Simulation summary

YHf<sub>2</sub>Ga<sub>9</sub> [P4/mmm, tetragonal] by r²SCAN => shear modulus of elasticity 39 GPa, elastic modulus 103 GPa
MgZnSn2As4 [I-4] by r2SCAN+rVV10 => shear modulus of elasticity 29 GPa, elastic modulus 75 GPa
Sr<sub>5</sub>Sn<sub>3</sub> [I4/mcm, tetragonal] by r²SCAN => shear modulus of elasticity 21 GPa, elastic modulus 50 GPa
CaCoC [P2<sub>1</sub>/c, monoclinic] by r²SCAN => shear modulus of elasticity 45 GPa, elastic modulus 119 GPa
B2 RuGa by r²SCAN => shear modulus of elasticity 103 GPa, elastic modulus 269 GPa
AgAuO<sub>2</sub> [P2<sub>1</sub>/c, monoclinic] by r²SCAN => shear modulus of elasticity 21 GPa, elastic modulus 58 GPa
Ca3IrSi3 [Imm2] by r²SCAN => shear modulus of elasticity 35 GPa, elastic modulus 88 GPa
dysprosium aluminum borate [R32, rhombohedral] by r²SCAN => shear modulus of elasticity 92 GPa, elastic modulus 239 GPa
Hf3Fe8Zn [R3m] by r²SCAN => shear modulus of elasticity 71 GPa, elastic modulus 183 GPa
NaYMnWO6 [P21] by r2SCAN+U => shear modulus of elasticity 62 GPa, elastic modulus 160 GPa
Sb<sub>4</sub>S<sub>3</sub> [Pnma, orthorhombic] by r²SCAN => shear modulus of elasticity 4 GPa, elastic modulus 10 GPa
zircon-type ScPO4 [I41/amd] by r2SCAN+rVV10 => shear modulus of elasticity 91 GPa, elastic modulus 233 GPa
CsCl-type lead selenide by r2SCAN+rVV10 => shear modulus of elasticity 17 GPa, elastic modulus 46 GPa [measured: PbSe (Fm-3m): shear modulus = 25.3 GPa (300 K, from measured sound speeds, ultrasonic pulse-echo); PbSe (rock salt, Fm-3m): Young's modulus = 65.2 GPa (ultrasonic sound velocity)]
Rb<sub>3</sub>V<sub>5</sub>O<sub>14</sub> [P31m, trigonal] by r2SCAN+rVV10 => shear modulus of elasticity 25 GPa, elastic modulus 63 GPa
Sr2La2O5 [C2/m] by r²SCAN => shear modulus of elasticity 35 GPa, elastic modulus 92 GPa
Sn3Se4 [Pbam] by r²SCAN => shear modulus of elasticity 11 GPa, elastic modulus 26 GPa
Bi<sub>2</sub>OSe<sub>2</sub> [C2/m, monoclinic] by r2SCAN+rVV10 => shear modulus of elasticity 16 GPa, elastic modulus 41 GPa
FeSiB [Cmcm, orthorhombic] by r²SCAN => shear modulus of elasticity 88 GPa, elastic modulus 223 GPa
Na2CuGaO4 [P2/m] by r2SCAN+U => shear modulus of elasticity 84 GPa, elastic modulus 208 GPa
barium digermanate [Cmce, orthorhombic] by r2SCAN+rVV10 => shear modulus of elasticity 67 GPa, elastic modulus 171 GPa
BaSn<sub>2</sub>Bi [P4/mmm, tetragonal] by r2SCAN+rVV10 => shear modulus of elasticity 22 GPa, elastic modulus 57 GPa
K<sub>2</sub>MgTe<sub>2</sub> [Ibam, orthorhombic] by r2SCAN+rVV10 => shear modulus of elasticity 8 GPa, elastic modulus 20 GPa
alpha-vanadium(V) oxide [Pmmn, orthorhombic] by r2SCAN+rVV10 => shear modulus of elasticity 40 GPa, elastic modulus 102 GPa
Hf<sub>3</sub>PtC [Cmcm, orthorhombic] by r²SCAN => shear modulus of elasticity 94 GPa, elastic modulus 240 GPa